Formula  Space group  Functional  Frequency of the lowest Γ-point optical mode (negative values denote imaginary frequencies) [cm-1]
FrYSe2 (francium yttrium selenide)  #166  PET-MAD-S 1.6 (machine-learned potential)  37.25